Q: What does HSE give for the (110) surface of HfTi3Si4 (space group Pmc21) (8.3 Å film)?
A: The DOS within ~0.2 eV of EF is 0.428 states/eV per atom.

Task: estimate the r2SCAN+rVV10 result for the (10-10) facet of Zr6CO2 (space group No. 162) (4.9 Å film).
Answer: DOS within ~0.2 eV of EF 0.852 states/eV per atom

Task: estimate the GGA-PBEsol result for the (110) facet of L21 Co2CrGe (8.0 Å film).
Answer: DOS within ~0.2 eV of EF 1.116 states/eV per atom, spin polarization around the Fermi energy 60.89 % and maximum atom-resolved spin moment 2.597 μ_B

Task: estimate the optPBE-vdW result for a slab model of the (010) surface of ZnNi2Sc2 (about 8 Å thick (on the ordered crystal's own axes), with Pt for the outermost Ni).
Answer: DOS within ~0.2 eV of EF 0.956 states/eV per atom and maximum atom-resolved spin moment 0.000 μ_B

Task: estimate the r²SCAN result for the (11-20) facet of Cu2NiLa (space group No. 160) (6.2 Å film).
Answer: DOS within ~0.2 eV of EF 0.522 states/eV per atom

Task: estimate the GGA-PBEsol result for the (11-20) facet of Pt3Ba (space group No. 166) (9.1 Å film).
Answer: DOS within ~0.2 eV of EF 0.762 states/eV per atom

Q: What does optPBE-vdW give for the (101) facet of Co3Fe4 (space group No. 139) (8.3 Å film)?
A: The DOS within ~0.2 eV of EF is 0.809 states/eV per atom, the spin polarization around the Fermi energy is -62.45 % and the maximum atom-resolved spin moment is 2.940 μ_B.

Task: estimate the rVV10 result for a sheet of Cu2Sb2S5 (space group C2/m) (1 layer).
Answer: DOS within ~0.2 eV of EF 0.600 states/eV per atom

Task: estimate the rMS-RPBEl result for PdRu4Si5 (space group No. 123).
Answer: DOS within ~0.2 eV of EF 0.185 states/eV per atom

Q: What does LDA give for a slab model of the (11-20) surface of ZnRh2Sr (about 11 Å thick (on the ordered crystal's own axes), with Ir for the outermost Rh)?
A: The DOS within ~0.2 eV of EF is 0.907 states/eV per atom.

Task: estimate the HSE result for a slab model of the (110) surface of Co2TiSi (about 8 Å thick, with Ni for the outermost Co).
Answer: DOS within ~0.2 eV of EF 0.141 states/eV per atom and spin polarization around the Fermi energy 33.12 %

Q: What does v2-sregTM give for a two-dimensional crystal of Mn2TaS6 (space group No. 12) (2 layers)?
A: The DOS within ~0.2 eV of EF is 0.365 states/eV per atom, the spin polarization around the Fermi energy is -82.59 % and the maximum atom-resolved spin moment is 2.610 μ_B.

Task: estimate the r2SCAN+rVV10 result for the (11-20) facet of AlRu4Ta3 (space group No. 166) (8.7 Å film).
Answer: DOS within ~0.2 eV of EF 0.489 states/eV per atom

Q: What does GGA-PBEsol give for the (100) facet of Sn4Ir4Ca3 (space group No. 217) (8.0 Å film)?
A: The DOS within ~0.2 eV of EF is 0.710 states/eV per atom.

Q: What does HSE12s give for the (110) facet of W3VTa2 (space group No. 123) (4.5 Å film)?
A: The DOS within ~0.2 eV of EF is 1.018 states/eV per atom.

Task: estimate the HSE result for the (101) facet of VTi4Ge3 (space group No. 140) (6.6 Å film).
Answer: DOS within ~0.2 eV of EF 0.522 states/eV per atom

Q: What does OFR2 give for PdMoHf4 (space group No. 123)?
A: The DOS within ~0.2 eV of EF is 1.286 states/eV per atom.

Q: What does GGA-PBEsol give for the (100) facet of AgAuCa6 (space group No. 139) (10.4 Å film)?
A: The DOS within ~0.2 eV of EF is 0.889 states/eV per atom.

Task: estimate the HSE result for NiIr2Ge4 (space group No. 12).
Answer: DOS within ~0.2 eV of EF 0.242 states/eV per atom

Q: What does vdW-DF3-opt1 give for the (10-11) facet of In2Ta3Se6 (space group No. 155) (10.1 Å film)?
A: The DOS within ~0.2 eV of EF is 0.401 states/eV per atom.

Task: estimate the GGA-PBEsol result for the (11-20) surface of MoRu2Co (space group P-6m2) (5.4 Å film).
Answer: DOS within ~0.2 eV of EF 1.241 states/eV per atom, spin polarization around the Fermi energy -10.14 % and maximum atom-resolved spin moment 1.706 μ_B

Q: What does r²SCAN give for the (110) surface of Hf2MoIn (space group P4/mmm) (4.8 Å film)?
A: The DOS within ~0.2 eV of EF is 1.115 states/eV per atom.

Q: What does vdW-DF-cx give for the (100) facet of ZrYGe (space group No. 129) (16.5 Å film)?
A: The DOS within ~0.2 eV of EF is 1.045 states/eV per atom.

Task: estimate the HSE result for the (100) facet of CuIr2O6 (space group No. 136) (4.5 Å film).
Answer: DOS within ~0.2 eV of EF 0.252 states/eV per atom